YHf2N3 (Immm, no. 71), neutral antisite hafnium on the yttrium sublattice (HfY), 30-atom supercell | BEEF-vdW | average DOS within approximately ±0.4 eV of the Fermi level: 0.278 states/eV per atom
Ta2Pd (P4/nmm), (001) surface, 9.3 Å film | HSE06 | calculated band gap: 0.0 eV
rock-salt AlN, zinc replacing aluminum (ZnAl), 1-in-16 replacement | r²SCAN (remark: doubtful) | total spin magnetic moment of the cell: 0.342 Bohr magnetons | maximum spin magnetic moment on a single atom: 0.026 Bohr magnetons
AgCd2BSe4 (I-4, no. 82) | r²SCAN | volumetric mass density: 5.730 g/cm^3 | average nearest-neighbour interatomic distance: 2.300 Å | a-axis lattice constant: 5.779 Å | cell parameter along the c axis: 11.44 Å | average bond length from Cd to its 4 closest atoms: 2.678 Å
HfTiAuN (Cmcm, no. 63) | PET-MAD-S 1.6 (machine-learned potential) | volume per atom: 14 Å³ per atom
Sr5Al5Sn (P-6m2), neutral Sr vacancy (16-fold site), 44-atom cell | r²SCAN | average outward relaxation of the first-neighbor shell around the defect: -0.034 Å | maximum host-atom displacement: 0.311 Å
AcLaS4(010) surface (Cm, no. 8), 10.3 Å thick | v2-sregTM | ionization energy: 4.8 eV
Sc2MnPd9 (P4/mmm, no. 123) | r²SCAN | average DOS within approximately ±0.4 eV of the Fermi level: 0.709 states/eV per atom | degree of spin polarisation around EF: -2.52 % | maximum spin magnetic moment on a single atom: 4.213 Bohr magnetons
Cd3In2O6 (R3m, no. 160), magnesium replacing indium (MgIn) (5-fold site), 1-in-6 replacement | r2SCAN+rVV10 (remark: doubtful: the moment doesn't fit the electron count, so bands are partly filled on this k-mesh) | calculated maximum bandgap in the neighbourhood of the Fermi energy: 0.641 eV | calculated highest occupied to lowest unoccupied eigenvalue gap: 0.000 eV
PtSnSe, (100) film, about 9 Å thick, with Si for the outermost Sn | HSE06 | calculated band gap: 0.6 eV
CdI2-type SiS2 (P-3m1, no. 164), two-dimensional structure, N = 3 layers | rVV10 | calculated smallest valence-to-conduction band gap at the same k-point: 1.864 eV
Ti3Nb3Ge2Si(10-10) surface (P-62m, no. 189), 11.8 Å thick | r2SCAN+SOC | work function φ: 4.0 eV
21R-SiC, manganese replacing silicon (MnSi) (site 1 of 7), 3.57% Mn substitution | r²SCAN | total spin magnetic moment of the cell: 3 Bohr magnetons | maximum spin magnetic moment on a single atom: 2.827 Bohr magnetons
Pd2InO4 (C2/c), Sn substituting for In, 1 in 4 | r²SCAN | average DOS within approximately ±0.4 eV of the Fermi level: 0.187 states/eV per atom
Mg2CdZn3Te6 (P1), Cu substituting for Mg (site 2 of 2), 1 in 4 | r²SCAN | a-axis lattice constant: 4.359 Å | cell length b: 7.282 Å | cell parameter along the c axis: 11.76 Å | doped-site bond distance d_avg, averaged over the 4 nearest neighbours: 2.602 Å | relative change in volume per atom: -2.538 %
CdHg2Zn3Se6 (Pmm2), neutral Se vacancy (site 5 of 6), 24-atom cell | HISS | calculated maximum bandgap in the neighbourhood of the Fermi energy: 1.876 eV | calculated highest occupied to lowest unoccupied eigenvalue gap: 1.876 eV